{"formula": "Er5Mg24", "sg": "I-43m, cubic", "xc": "r2SCAN", "interband contribution to ε2 at 3 eV": 8.0, "interband contribution to ε2 at 5 eV": 2.7}
{"formula": "GdIr2", "sg": "Fd-3m, cubic", "xc": "r2SCAN", "interband contribution to ε2 at 0.5 eV": 80, "interband contribution to ε2 at 0.75 eV": 72, "interband contribution to ε2 at 1 eV": 60, "interband contribution to ε2 at 1.25 eV": 53, "interband contribution to ε2 at 1.5 eV": 41, "interband contribution to ε2 at 2 eV": 35}
{"formula": "TbCu2Si2", "sg": "I4/mmm, tetragonal", "xc": "r2SCAN", "interband contribution to ε2 at 0.5 eV": 17, "interband contribution to ε2 at 0.75 eV": 18, "interband contribution to ε2 at 1 eV": 16, "interband contribution to ε2 at 1.25 eV": 16, "interband contribution to ε2 at 1.5 eV": 19, "interband contribution to ε2 at 2 eV": 18}
{"formula": "LiYPb2", "sg": "P4/mmm", "xc": "r2SCAN", "interband contribution to ε2 at 0.5 eV": 90, "interband contribution to ε2 at 0.75 eV": 48, "interband contribution to ε2 at 1 eV": 31, "interband contribution to ε2 at 1.25 eV": 28, "interband contribution to ε2 at 1.5 eV": 20, "interband contribution to ε2 at 2 eV": 13}